Q: What does r²SCAN+SOC give for Te substituting for Se (site 1 of 4) in Sn3GeSe4 (Pm) (1 in 16) (remark: doubtful: it includes the strain energy of another functional's geometry)?
A: The ΔE_sub is 0.38 eV.

Q: What does optB88-vdW give for a (11-20)-oriented surface of Rh-Pd compound RhPd (P3m1) (8.1-Å-thick slab)?
A: The E_vac − E_F is 5.02 eV.

Task: estimate the PBEsol+DMFT result for an Au-for-Fe substitution in Fe-Pt-Pd compound Fe4PtPd (F-43m) (6.25% Au-doped).
Answer: long-time d-shell moment in the paramagnet (maximum over sites) 2.186 μ_B and largest instantaneous d-electron local moment 2.552 μ_B

Task: estimate the HSE06 result for γ-CuMoO4 (P-1) (remark: doubtful: the run may have ended in a false, metastable or unconverged electronic or spin state).
Answer: calculated widest band gap in the vicinity of the Fermi level 3.288 eV and calculated energy gap between occupied and unoccupied states 3.288 eV

Q: What does B3LYP give for MgCd2Te3 (P3m1)?
A: The calculated widest band gap in the vicinity of the Fermi level is 1.957 eV and the calculated energy gap between occupied and unoccupied states is 1.957 eV.

Q: What does MGGAC give for magnesium aluminum telluride (MgAl2Te4) (Ama2)?
A: The m_e* is 0.28 mₑ.

Task: estimate the PET-OMAD-S+D3(BJ) (machine-learned potential) result for a neutral S vacancy (site 4 of 4) in Cd4ZnS4Te (Cm) (30-atom cell, from the pure elements).
Answer: defect formation enthalpy ΔH_f 2.98 eV

Task: estimate the vdW-DF-cx result for Co2Ni2InSnSb2 (Pmm2).
Answer: mean density of states in a window of roughly ±0.4 eV centred on E_F 0.808 states/eV per atom

Q: What does MACE-MPA-0 (machine-learned potential) give for a neutral Se-site vacancy in ordered CuGaSe0.5Te1.5 (C2) (32-atom supercell, referenced to the pure elements)?
A: The defect formation enthalpy ΔH_f is 2.69 eV.

Q: What does GGA-PBEsol give for S substituting for Cl in TlCoBiCl6 (P312) (1 in 18) (remark: doubtful)?
A: The calculated widest band gap in the vicinity of the Fermi level is 0.248 eV.

Q: What does MS-B86bl give for a P-for-N substitution in Sr4CaB3N6 (Im-3m) (substitution level 1/12)?
A: The mean density of states in a window of roughly ±0.4 eV centred on E_F is 0.270 states/eV per atom.

Task: estimate the r²SCAN+D3(BJ)-ATM+SOC result for a Sr-for-La substitution in lanthanum bismuth sulfide (La2BiS) (R-3m) (substitution level 1/14).
Answer: mean density of states in a window of roughly ±0.4 eV centred on E_F 0.439 states/eV per atom

Task: estimate the PET-OMat-S (machine-learned potential) result for Ta2V4FeIr (Pm).
Answer: Hill shear modulus 93.20 GPa, modulus of elasticity (Hill average) 245.2 GPa, maximum phonon frequency at Γ (simulation cell) 349.0 cm^-1, enthalpy of mixing ΔH_mix from the Pm-3 end members V6FeIr and Ta6FeIr 41.17 meV/atom, isotropic Poisson ratio (VRH) 0.315 and aggregate compressional wave velocity V_P 5.436 km/s

Task: estimate the r²SCAN result for a Pb-for-Ga substitution (site 2 of 3) in ordered In0.125Ga0.375Al0.5P (P1) (substitution level 1/6).
Answer: calculated widest band gap in the vicinity of the Fermi level 0.928 eV and calculated energy gap between occupied and unoccupied states 0.000 eV

Task: estimate the r²SCAN+rVV10 result for CsPb2Cl5 (Immm).
Answer: m_e* 0.44 mₑ

Task: estimate the HSE06 result for a Lu-for-Nb substitution in Nb-Ir compound Nb3Ir (Pm-3n) (substitution level 1/24).
Answer: mean density of states in a window of roughly ±0.4 eV centred on E_F 0.447 states/eV per atom